DFT results

1. NpPSe (P4/nmm, #129): PET-OMat-S (machine-learned potential) lowest zone-center optical phonon frequency (negative if imaginary) 47.53 cm^-1